Simulation summary

According to HSE06 on r²SCAN+rVV10 geometries, O-deficient orthorhombic Pca2_1 Hf0.5Zr0.5O2 with uncompensated vacancies on 1.56% of the O sites (-2% biaxially strained (111) film, disorder represented by a single Hf16Zr16O63 SQS, concerted polarization flip via Pbcm as the oxygens pass between cations from one side of their plane to the other) has a computed band gap (at the transition state) of 2.85 eV.

At the ωB97X-D3(BJ) level, the gas-phase ligand exchange SnCl2 + Al(N(CH3)2)3 → Sn(N(CH3)2)Cl + Al(N(CH3)2)2Cl shows a Sn-N distance (new bond in the first product) of 2.01 Å, a Sn-N Mayer bond order (new bond in the first product) of 1.04, a Hirshfeld charge on the Sn in the first product of 0.40 e, a Al-Cl distance (new bond in the second product) of 2.10 Å, a Al-Cl Mayer bond order (new bond in the second product) of 1.13 and a Hirshfeld charge on the Al in the second product of 0.57 e.

At the LAK on r²SCAN geometries level, bulk ZnSe (F-43m) in which 3.12% of the zinc sites are occupied by lithium (impurity density 6.9×10²⁰ cm⁻³) (regularly spaced neutral dopants, constrained to the pristine r2SCAN cell, no SO coupling) (remark: not checked against measurements) shows a number of free holes per dopant of 1.

According to rev-vdW-DF2//r²SCAN+rVV10, the reaction PH2* → PH* + H* (decomposition of an adsorbed fragment; the group's H moves to a surface Ge atom that is two bonds from its site, and its P atom bonds to a surface Ge atom that is two bonds from its site) at the two atoms of one dimer (Ge-PH2 and Ge-H) on otherwise clean Ge(001)-2×1 at ε∥ = −1.5% (surface cell area 2.48 nm²) (remark: not checked against measurements) has a reaction energy (to the product, at the best site found) of 0.09 eV.

At the HSE06 on r²SCAN+rVV10 geometries level, Pca2₁ ZrO2 with Mg on 3.12% and Mo on 3.12% of the cation sites (stress-free, one SQS (Zr30MgMoO64), homogeneous switching, polar layers become spacers and spacers become polar) (remark: the band's highest image may be no saddle; another path to the same state is lower) shows a computed band gap (at the transition state) of 3.69 eV.

According to LAK on r²SCAN geometries, an In atom (bonded to 5 O; 3.09 Å from the defect) at an O vacancy holding one H (charge +1; as H on metal; the missing O was bonded to 3 In; nearest metals In at 2.0 Å, In at 2.3 Å, In at 2.4 Å, In at 3.1 Å and In at 3.2 Å) in amorphous oxide of In and Zn in the atomic ratio 2:1 (remark: such values missed their lab check, which had only other elements; a learned potential made the glass; the structure isn't a minimum in HSE06) has a quadrupole coupling C_Q of ¹¹⁵In of 128 MHz.

At the r²SCAN+rVV10 level, the Pt(001)/P4mm-PbZr0.5Ti0.5O3(001)/Pt(001) junction in short circuit (16 cation planes thick, ending in (Zr,Ti)O2 below and PbO above, ordered alloy, fcc Pt strained to fit the film, abrupt single-domain model, polarized toward the top interface, at the interface that the polarization points away from) (remark: not checked against measurements) shows an areal density of contacts from the film's O to the electrode's Pt of 12.6 per nm², a shortest length of contacts from the film's O to the electrode's Pt of 2.07 Å, a mean length of contacts from the film's O to the electrode's Pt of 2.08 Å, an areal density of contacts from the film's Zr to the electrode's Pt of 12.6 per nm², a shortest length of contacts from the film's Zr to the electrode's Pt of 3.04 Å and a mean length of contacts from the film's Zr to the electrode's Pt of 3.06 Å.

At the DD-r²SCAN level, Ca on Hf's site next to interstitial H in monoclinic HfO2 (space group P21/c) (net spin 0 μB at charge +1 and 1 μB at charge 0, in a metastable form at charge 0) (remark: one charge is never the lowest (negative U); from an extrapolated curve; such values missed their lab check) shows a relaxation energy (charge +1, from the geometry of charge 0) of 3.46 eV.

At the ωB97X-D3(BJ) level, the ligand-exchange pathway from SiBr4 + GeH4 to SiHBr3 + GeH3Br in the gas phase shows an activation entropy at 298 K and 1 bar (from separated reactants, singlet path) of -133.4 J/(mol K) and a zero-point contribution to the activation enthalpy (from separated reactants, singlet path) of 5.7 kJ/mol.

At the PBE0-D3(BJ) on r²SCAN+rVV10 geometries level, one triplet O2 molecule in amorphous Ta3N5 network (at the minimum-energy site of one simulation cell, centre 2.27 Å from the closest atom of the guest-free glass, closest contact O···Ta = 2.28 Å) (remark: not checked against measurements; a learned potential made the glass; the search can miss sites where the gas takes an electron or reacts; for the intact gas, which may also react with the glass; the gas is partly an ion, which semilocal DFT favours; some of the gas's spin passes to the glass) shows a solution energy (from the free gas, negative if bound) of 1.18 eV.

According to rev-vdW-DF2, Ti(HCl)(NH2)CpCl2 adsorbed on N/Ti-terminated TiN(100) (remark: some starts fell apart, so it may be short-lived) has a Ti-C bond length within the adsorbate of 2.40 Å.

At the PBEsol on r²SCAN geometries level, Ge diffusion via vacancies in HfC (space group Fm-3m, No. 225) (substituting for Hf, as a complex with a vacant Hf site) (remark: the same calculation in r2SCAN missed its lab check) shows an activation energy of diffusion at a fixed vacancy concentration of 3.03 eV.

According to RPBE on r²SCAN geometries, Ir diffusion via vacancies in Ta2C (space group P-3m1, No. 164) (substituting for Ta, as a complex with a vacant Ta site) (remark: not checked against measurements; activation energies built on it missed their lab check) has a migration barrier (within the (001) plane) of 2.70 eV, a upper bound on the migration barrier (in all three dimensions) of 3.31 eV and a top of the highest hop in which the guest moves (above the lowest guest-vacancy pair) of 2.53 eV.

At the HSE06 level, a Ni-for-Hf substitution (NiHf) in hafnon (HfSiO4) (charge 0, spin 1, about C1 symmetry, nucleus: O with 1 Si at 1.61 Å, 1 Ni at 2.04 Å and 1 Hf at 2.21 Å, 2.04 Å from the atom with the most spin) shows an isotropic ¹⁷O hyperfine coupling a of -25.7 MHz, an axial ¹⁷O hyperfine coupling b (A∥ = a + 2b) of -3.33 MHz, a quadrupole coupling eQVzz/h of ¹⁷O of 3.34 MHz, a field-gradient asymmetry η of 0.88, a net spin on the atom (in its Voronoi cell) of 0.029 electrons and a net s spin on the atom (in its PAW sphere) of 0.006 electrons.

At the HSE06 level, a Ca–Cl defect pair (CaZr–ClO) in monoclinic ZrO2 (net charge 0, electron spin 1/2, host O site with 3 bonds to Zr averaging 2.09 Å, symmetry close to C1) (remark: this charge is never the stable one) shows a net spin on all the Ca atoms of 0.00 electrons, a net spin on all the Cl atoms of 0.13 electrons, a net spin on all the O atoms of 0.89 electrons and a net spin on all the Zr atoms of -0.02 electrons.

According to DD-RSH-CAM, interstitial Mo in Zn2SnO4 (space group P4122) (remark: a lower state may be missing; less sure for a partly filled d or f shell; an unsure finite-size correction; a charge may not be stable; the host's gap may be too wide; this method missed its lab check) has a transition level above valence band (+6/+5) of 1.59 eV and a transition level below conduction band (+6/+5) of 3.18 eV.

According to B3LYP-D4/C-PCM, the second intermediate formed when H3PO4 with H3O⁺ cleaves the Si–N bond of the silicon nitride cluster model Si(NH2)2(OH)–N(SiH3)2 in water (3 further explicit waters, etchant at 1 mol/L, its parts already together, associative path; at this point: adduct) has a Si-N distance (bond to the leaving group) of 1.739 Å.

According to HSE06 on r²SCAN geometries, an O atom (bonded to 2 In and 1 Ga; 2.61 Å from the defect) at an O vacancy holding two H (charge +2; as one H on metal and a hydroxyl; the missing O was bonded to 3 Ga; nearest metals Ga at 1.5 Å, Zn at 2.9 Å, Ga at 3.0 Å, Ga at 3.0 Å and Ga at 3.0 Å) in non-crystalline In–Ga–Zn oxide with [In]:[Ga]:[Zn] = 1:4:1 (remark: such values missed their lab check; a learned potential made the glass; includes a lasting rearrangement of the glass) has a quadrupole coupling C_Q of ¹⁷O of 5.72 MHz.

According to r²SCAN, wurtzite ZnO with Cd on 25% of the cation sites ((0001) film at -3% biaxial strain, one quasi-random Zn36Cd12O48 cell) (remark: not checked against measurements) has a longitudinal sound speed along c at open circuit of 6.39 km/s.

According to HSE06 + one-dimensional multiphonon theory, Bi on La's site in hexagonal La2O3 (space group P-3m1) (net spin 0 μB at charge +2 and 1 μB at charge +1) (remark: one charge is never the lowest (negative U); one vibration describes it poorly; the host also self-traps holes; such values missed their lab check badly, and real capture can be far faster) has a direct multiphonon capture cross-section at 300 K (hole capture at charge +1) of 1.8e-16 cm², a direct multiphonon capture cross-section at 150 K (hole capture at charge +1) of 5.6e-17 cm², a direct multiphonon capture cross-section at 450 K (hole capture at charge +1) of 2.6e-16 cm², a direct multiphonon capture coefficient at 300 K (hole capture at charge +1) of 1.4e-09 cm³/s and an activation energy of the capture cross-section near 300 K (hole capture at charge +1) of 0.03 eV.

According to HSE06 on r²SCAN+rVV10 geometries, 2L In2S3 (α-In2Se3 type, fourfold sides inward, AcBbA BcCaB) (4 GPa out-of-plane compression, bottom-to-top site notation, anions capitalized) (remark: not checked against measurements; a layer's own planes slip at some shifts, so it may keep its form only by symmetry) has a mean electrostatic potential at the upper layer's atoms minus the lower's of 45.3 mV.

At the HSE06 on r²SCAN geometries level, InAlP2 (space group P-4m2) with 12.5% of the Al atoms replaced by C (1.4×10²¹ cm⁻³) (ordered alloy, periodic neutral dopants, undoped r2SCAN lattice, site symmetry m, no SOC) (remark: not checked against measurements; another form is close in energy, and other methods may prefer it; the valence band edge is ill-defined) shows a computed mean energy of the minority-spin C p level in the gap (above the valence band edge) of 1.82 eV, a computed bottom of the minority-spin C p level in the gap (above the valence band edge) of 1.77 eV, a computed top of the minority-spin C p level in the gap (above the valence band edge) of 1.83 eV, a filling of the minority-spin C p level in the gap of 0.0 % and a share on C of the minority-spin C p level in the gap of 31 %.

At the r²SCAN on r²SCAN+rVV10 geometries level, intact adsorbed MoO2Cl2 on clean Cu(100) surface (adsorption density 0.99 nm⁻²) (remark: at best metastable, as a reacted form is lower) shows a work function with the adsorbate of 5.12 eV.

At the r²SCAN+rVV10 level, the reaction O-AlMe2* + tBuOH → O-AlMe(OtBu)* + CH4 (co-reactant's ligand exchange; following O-H* + AlMe3 → O-AlMe2* + CH4; the grafted Al is bonded to one O and one OH of the surface) on α-cristobalite SiO2(101) with 4.9 single silanols per nm² (1.63 nm² cell) (remark: charges from the smooth valence density) shows a Bader charge of the reacting Al atom at the transition state of 2.39 e and a Bader charge of the reacting C atom at the transition state of -0.79 e.